Calculated properties

Task: estimate the DFT-PBEsol result for omega-Zr (P6/mmm).
Answer: density 6.815 g/cm³, mean distance to the nearest neighbour 2.952 Å, lattice constant a 4.974 Å, lattice constant c 3.112 Å and mean distance from the Zr site to its first shell of neighbours 3.175 Å
Experiment gives it a density of 6.59 g/cm³ (ω) and a = 5.036, c = 3.109 Å (ω (hexagonal), metastable after pressure release).

Task: estimate the DFT-PBE result for NbSiC₂ (P3m1).
Answer: density 4.875 g/cm³, mean distance to the nearest neighbour 1.974 Å, lattice constant a 3.218 Å and mean distance from the Nb site to its 4 nearest neighbours 2.076 Å

Task: estimate the PBE+D3(BJ) result for antimony tritelluride (Sb₂Te₃) (Pnma).
Answer: density 6.572 g/cm³, mean distance to the nearest neighbour 2.911 Å, lattice constant a 12.49 Å, lattice constant b 4.218 Å, lattice constant c 12.02 Å and mean distance from the Te site to its first shell of neighbours 2.944 Å
Experimentally, Sb2Te3 (rhombohedral, R-3m) has a density of 6.52 g/cm³ (298 K).

Q: What does rev-vdW-DF2 give for ZnGeO₂ (Cmc2₁)?
A: The density is 5.927 g/cm³, the mean distance to the nearest neighbour is 1.910 Å, the lattice constant a is 4.300 Å, the lattice constant b is 4.757 Å, the lattice constant c is 9.314 Å and the mean distance from the Zn site to its 4 nearest neighbours is 2.143 Å.

Q: What does DFT-PBEsol give for delafossite CuYO2 (R-3m)?
A: The density is 5.081 g/cm³, the mean distance to the nearest neighbour is 1.922 Å, the lattice constant a is 3.512 Å, the lattice constant c is 16.93 Å and the mean distance from the Y site to its 6 nearest neighbours is 2.268 Å.
When it is measured, a = 3.533, c = 17.136 Å (delafossite).

Task: estimate the DFT-PBE result for AuNiB (Pmn2₁).
Answer: density 12.02 g/cm³, mean distance to the nearest neighbour 2.090 Å, lattice constant a 3.319 Å, lattice constant b 3.949 Å, lattice constant c 5.619 Å and mean distance from the Au site to its 3 nearest neighbours 2.271 Å

Q: What does DFT-PBEsol give for indium(III) antimonide (InSb) (R3̄m) (remark: doubtful: the k-mesh, or the interpolation on it, may be too coarse)?
A: The density is 7.511 g/cm³, the mean distance to the nearest neighbour is 3.298 Å, the lattice constant a is 3.298 Å, the lattice constant c is 16.66 Å and the mean distance from the In site to its 12 nearest neighbours is 3.332 Å.
Experimentally, InSb (F-43m) has a density of 5.775 g/cm³ (298 K).

Q: What does DFT-PBE give for Na2H2AsCl (Pm)?
A: The density is 2.132 g/cm³, the mean distance to the nearest neighbour is 2.156 Å, the lattice constant a is 4.075 Å, the lattice constant b is 3.766 Å, the lattice constant c is 8.041 Å and the β of the conventional cell is 91.52 °.